Simulation summary

According to r2SCAN+rVV10 with HSE06 band edges, Ag(001) on BaO-ended BaZrO3(001) (cubic perovskite structure) has an electron barrier height of 2.12 eV. At the r2SCAN+rVV10 with HSE06 band edges level, C2/m Lu₂Si₂O₇(110) on P4₂/mnm GeO₂(100) shows a valence-band offset (film minus the substrate) of 0.865 eV and a conduction-band offset (film minus the substrate) of 3.84 eV. According to r2SCAN+rVV10, P4̄2₁m AgYTe₂(100) deposited on Fd3̄m Si(100) has a shortest film–substrate distance of 2.47 angstrom and an interfacial dipole energy of 0.467 eV. At the r2SCAN level, a (013)-oriented MoPt2-type Ni₂V surface (non-spin-polarized) shows a surface energy γ of 2.76 J/m².